a lead zirconate (100)/HgCdTe2(100) [zincblende (110)] stack was studied in r2SCAN+rVV10, where its work of separation W_sep equals 0.343 J m⁻², its smallest cross-interface atomic separation equals 2.22 angstrom and its interface dipole potential equals -0.539 eV.

1L-Mo0.75W0.25S2/1L-platinum disulfide was studied in r2SCAN+rVV10 with HSE06 band edges, where its conduction band offset ΔEc (positive if lower in the bottom layer) equals 0.185 eV.

Ti4GeN3 (P63/mmc) was studied in DFT-r2SCAN, where its magnetic moment per atom equals 0.00 Bohr magnetons per atom.

Within r2SCAN+rVV10, a Ga2AsP(112) [zincblende (110)]/TmNiSb(110) stack is found to have a work of separation W_sep of 1.44 J m⁻², a smallest cross-interface atomic separation of 2.27 angstrom and an interface dipole potential of 0.980 eV.

the calcium tungstate (001)/GST124(0001) interface was studied in r2SCAN+rVV10 with HSE06 band edges, where its valence band offset ΔEv (positive if lower in the substrate) equals -3.77 eV and its conduction band offset ΔEc (positive if lower in the substrate) equals 1.59 eV.

Within HSE06 with r2SCAN's spin-orbit shift, 1L-CaFI/1L-Mo0.25W0.75Te2 is found to have a calculated bandgap of the bottom layer of 1.22 eV and a calculated bandgap of the top layer of 5.25 eV.

Within DFT-r2SCAN, a film of Ta3Pt on a-HfO2 (remark: a learned potential made the glass) is found to have a work function of the metal surface exposed by separating the interface of 4.09 eV and an unrelaxed W_sep of 3.67 J m⁻².

the AlGa3N4(010) [wurtzite (11-20)]/aluminum arsenide (110) interface was studied in r2SCAN+rVV10 with HSE06 band edges, where its valence band offset ΔEv (positive if lower in the substrate) equals -1.16 eV and its conduction band offset ΔEc (positive if lower in the substrate) equals 0.588 eV.

Within r2SCAN+rVV10 with HSE06 band edges, the hafnium disulfide (0001)/Ag2GeS3(100) interface is found to have a valence band offset ΔEv (positive if lower in the substrate) of -0.791 eV and a conduction band offset ΔEc (positive if lower in the substrate) of -0.565 eV.

Within DFT-r2SCAN, O3 Sr2 Y1 (Immm) is found to have a density ρ of 5.49 g/cm³, an energy relative to competing phases of 146 meV atom⁻¹, an E_coh of 5.67 eV per atom and a density of states at the Fermi energy of 0.23 per eV per atom.

Within r2SCAN+rVV10 with HSE06 band edges, the gold(I) bromide (001)/cesium hydride (100) interface is found to have a valence band offset ΔEv (positive if lower in the substrate) of -1.41 eV and a conduction band offset ΔEc (positive if lower in the substrate) of -2.13 eV.

Within r2SCAN+rVV10, a nickel subsulfide (10-11)/gold(100) stack is found to have a work of separation W_sep of 1.60 J m⁻², a smallest cross-interface atomic separation of 2.57 angstrom and a contact potential difference (CPD) of -0.520 eV.

Cmcm BaZnOS(010) on F-43m InP(100) was studied in r2SCAN+rVV10, where its work of separation W_sep equals 0.473 J m⁻², its smallest cross-interface atomic separation equals 2.66 angstrom and its interface dipole potential equals -0.681 eV.

the CsS(101)/CuScS2(11-20) interface was studied in r2SCAN+rVV10 with HSE06 band edges, where its valence band offset ΔEv (positive if lower in the substrate) equals -1.17 eV and its conduction band offset ΔEc (positive if lower in the substrate) equals -0.316 eV.

Within HSE06 with spin–orbit coupling, CdS0.6875Se0.3125/ZnS0.3125Te0.6875, pseudomorphic on InP(001) is found to have a conduction band offset ΔEc (positive if lower in the first layer) of 0.949 eV, a valence band offset ΔEv (positive if lower in the second layer) of -0.983 eV, a calculated bandgap of the first layer of 1.79 eV and a calculated bandgap of the second layer of 1.75 eV.

F-43m AlSb(110) on Fdd2 Ag2O3(010) was studied in r2SCAN+rVV10 with HSE06 band edges, where its valence band offset ΔEv (positive if lower in the substrate) equals 1.24 eV and its conduction band offset ΔEc (positive if lower in the substrate) equals 1.09 eV.

tin(100) in contact with Sr-terminated orthorhombic perovskite-type strontium zirconate (101) was studied in r2SCAN+rVV10 (remark: this method failed a lab check: a work of adhesion's change between two substrates), where its work of separation W_sep equals 0.640 J m⁻², its metal–substrate work of adhesion Wa (not exceeding 2σ_metal) equals 0.636 J m⁻² and its Young's contact angle equals 85.9 degrees.

the hexagonal cadmium sulfide (10-10)/vanadium pentoxide (001) interface was studied in r2SCAN+rVV10 with HSE06 band edges, where its valence band offset ΔEv (positive if lower in the substrate) equals 1.97 eV and its conduction band offset ΔEc (positive if lower in the substrate) equals 1.33 eV.

a hafnium nitride (100)/Cu3Sn(001) stack was studied in r2SCAN+rVV10, where its work of separation W_sep equals 1.88 J m⁻², its smallest cross-interface atomic separation equals 2.89 angstrom and its contact potential difference (CPD) equals -2.41 eV.

the Ti6O(0001)/tungsten diselenide (0001) contact was studied in r2SCAN+rVV10 with HSE06 band edges (remark: this method failed a lab check: a barrier's change between two metals on one substrate), where its Ec − EF at the interface equals 0.565 eV and its EF − Ev at the interface equals 0.850 eV.

Within r2SCAN+rVV10 with HSE06 band edges, P63/mmc Lu(0001) on Fd-3m C(100) (remark: this method failed a lab check: a barrier's change between two metals on one substrate) is found to have an Ec − EF at the interface of 4.11 eV and an EF − Ev at the interface of 1.20 eV.

Within r2SCAN+rVV10, titanium nitride (001) in contact with orthorhombic perovskite-type strontium hafnate (001) (remark: this method failed a lab check: a work of adhesion's change between two substrates) is found to have a work of separation W_sep of 1.08 J m⁻², a metal–substrate work of adhesion Wa (not exceeding 2σ_metal) of 1.08 J m⁻² and a Young's contact angle of 113 degrees.

Within r2SCAN+rVV10 with HSE06 band edges, the germanium selenide (001)/trigonal silicon nitride (10-10) interface is found to have a valence band offset ΔEv (positive if lower in the substrate) of 0.930 eV and a conduction band offset ΔEc (positive if lower in the substrate) of -3.88 eV.

sodium(110) in contact with TaN-terminated ε-Fe2N-type ditantalum nitride (11−21) was studied in r2SCAN+rVV10, where its work of separation W_sep equals 1.10 J m⁻², its metal–substrate work of adhesion Wa (not exceeding 2σ_metal) equals 0.526 J m⁻², its Young's contact angle equals 0 degrees and its interfacial spacing d equals 2.62 angstrom.